First-principles data

Formula & Symmetry & Theory & Remark & Average of the 12 shortest interatomic distances from the Ir site [angstrom] \\
\hline
Al5IrCo & Cm & PBEsol & - & 2.721 \\
IrRu & C2/m & PBEsol & - & 2.689 \\
Cu2NiIr & Cm & PBEsol & - & 2.568 \\
NiIrFe2 & P2/m & PBEsol & not the ground state & 2.556 \\
IrAl5 & C2/m & PBE & - & 2.760 \\